First-principles data

* Sr3Ga4Sn2 (C2/m): r2SCAN reflectance (450 nm) 43 %, reflectance (550 nm) 50 %, reflectance (633 nm) 48 %, reflectance (650 nm) 47 %